First-principles data

| crystal | space group | case | theory | remark | maximum change in position of a host atom [angstrom] |
|---|---|---|---|---|---|
| VCsI3 | P63/mmc | neutral interstitial vanadium, 30 atoms/cell | DFT-HSE06 | not the ground state | 0.809 |